Computed values

Formula; Symmetry; Case; Method; Remark; Result
Ti3InN; R-3m; B substituting for N, 1 in 7; HSE06; -; theoretical gap between filled and empty levels 0.000 eV
ramsdellite TiO2; -; silver-on-titanium substitution (Ag(Ti)), site fraction 1/8; r²SCAN+rVV10; -; theoretical gap between filled and empty levels 0.345 eV
OsTl2NiO6; Fm-3m, No. 225; -; SCAN+rVV10; not the ground state; theoretical gap between filled and empty levels 0.000 eV
Hg10SSeTe8; P1, No. 1; neutral oxygen interstitial defect (O(i)), 40-atom simulation cell; LAK; -; theoretical gap between filled and empty levels 0.000 eV
SrGe2; R-3m, No. 166; neutral germanium-site vacancy (V(Ge)) (site 2 of 2), 24-atom simulation cell; PBEsol; -; theoretical gap between filled and empty levels 0.000 eV
In4As3Sb; Pmm2, No. 25; lead-on-indium substitution (Pb(In)) (next to 4 As), site fraction 1/16; HSE06; -; theoretical gap between filled and empty levels 0.000 eV
V2Nb3Ta2N7; P3m1, No. 156; chlorine-on-nitrogen substitution (Cl(N)) (site 4 of 7), doped with 4.76% chlorine; HSE06; -; "theoretical gap between filled and empty levels 0.000 eV; net spin moment of the cell 0.000 μB"
GaIn5As2Sb4; Cm, No. 8; tin-on-indium substitution (Sn(In)) (site 2 of 5), site fraction 1/15; HSE06; -; theoretical gap between filled and empty levels 0.000 eV
Ag3SbF12; P-1; neutral F interstitial, 32-atom cell; r²SCANh; doubtful; theoretical gap between filled and empty levels 0.000 eV
AlGa4InSb6; P2, No. 3; tin-on-antimony substitution (Sn(Sb)) (next to 1 Al, 2 Ga and 1 In), site fraction 1/24; HSE06; -; theoretical gap between filled and empty levels 0.000 eV
Sn2Ge11Si3; Pm; -; vdW-DF3-opt2; -; theoretical gap between filled and empty levels 0.000 eV
Cd8S5SeTe2; Pmm2; As substituting for Te, 1 in 4; HLE16; -; theoretical gap between filled and empty levels 0.000 eV
InVF3; Pm-3m, No. 221; molybdenum-on-vanadium substitution (Mo(V)), site fraction 1/6; HSE06; -; theoretical gap between filled and empty levels 0.000 eV
CuAg2PTe4; I-4, No. 82; zinc-on-copper substitution (Zn(Cu)), site fraction 1/4; HSE06; doubtful: a missing or small moment may come from starting with too little spin, or none; theoretical gap between filled and empty levels 0.000 eV
SnGa2In2O8; P-1, No. 2; lead-on-indium substitution (Pb(In)), site fraction 1/4; optB86b-vdW; -; theoretical gap between filled and empty levels 0.000 eV
tetragonal CdCu2GeSe4; -; aluminum-on-germanium substitution (Al(Ge)), site fraction 1/4; HSE06; -; theoretical gap between filled and empty levels 0.000 eV
Pb4S3Se; R-3m, No. 166; neutral sulfur-site vacancy (V(S)) (site 2 of 2), 32-atom simulation cell; rVV10; -; theoretical gap between filled and empty levels 0.000 eV
SnZnCu2S4; Pmn21, No. 31; oxygen-on-sulfur substitution (O(S)) (site 3 of 3), site fraction 1/16; HSE06; -; theoretical gap between filled and empty levels 1.238 eV
Ga3NP2; Imm2, No. 44; arsenic-on-phosphorus substitution (As(P)), site fraction 1/10; PBEsol; -; theoretical gap between filled and empty levels 0.159 eV
AcScTeO6; P312; neutral Sc interstitial, 27-atom cell; DD-RSH-CAM; -; "theoretical gap between filled and empty levels 2.690 eV; net spin moment of the cell 1 μB; largest spin moment on one atom 0.185 μB"
PbCdO3; R-3, No. 148; fluorine-on-oxygen substitution (F(O)), site fraction 1/18; optB88-vdW; -; theoretical gap between filled and empty levels 0.000 eV
Ca3SiO; Imma, No. 74; chromium-on-calcium substitution (Cr(Ca)) (10-fold site), doped with 16.7% chromium; HSE06; -; "theoretical gap between filled and empty levels 0.000 eV; net spin moment of the cell 4 μB; largest spin moment on one atom 3.437 μB"
Rb2GeCl4Br2; I4/mmm, No. 139; tellurium-on-chlorine substitution (Te(Cl)), site fraction 1/16; vdW-DF2; -; theoretical gap between filled and empty levels 0.251 eV
Ga2NP; Cm, No. 8; neutral gallium-site vacancy (V(Ga)) (site 1 of 4), 32-atom simulation cell; PBEsol; -; theoretical gap between filled and empty levels 0.000 eV
Cu2BeSiTe4; I-42m, No. 121; selenium-on-tellurium substitution (Se(Te)), site fraction 1/16; PBEsol; -; theoretical gap between filled and empty levels 0.000 eV
Ga2InAsSb2; Pm, No. 6; neutral indium-site vacancy (V(In)) (next to 1 As and 3 Sb), 24-atom simulation cell; PBEsol+D3(BJ); -; theoretical gap between filled and empty levels 0.000 eV
In7P4AsSb2; Cm, No. 8; nitrogen-on-phosphorus substitution (N(P)) (site 2 of 4), site fraction 1/12; WC; -; theoretical gap between filled and empty levels 0.000 eV
Ga5InSb6; P3m1, No. 156; -; r²SCAN-L; -; theoretical gap between filled and empty levels 0.000 eV
Zr3Lu4O12; P-1, No. 2; vanadium-on-zirconium substitution (site 2 of 2), site fraction 1/6; HSE06; -; "theoretical gap between filled and empty levels 3.140 eV; net spin moment of the cell 1 μB; largest spin moment on one atom 0.842 μB"
In5Ga2AlN8; P3m1; neutral Ga vacancy (site 2 of 2), 48-atom cell; r2SCAN; -; theoretical gap between filled and empty levels 0.022 eV
GaIn3As3Sb; R3m, No. 160; germanium-on-gallium substitution (Ge(Ga)), site fraction 1/4; r²SCAN+rVV10; -; theoretical gap between filled and empty levels 0.000 eV
ZnCd3Se2Te2; Amm2, No. 38; bismuth-on-tellurium substitution (Bi(Te)), site fraction 1/8; N12; -; theoretical gap between filled and empty levels 0.000 eV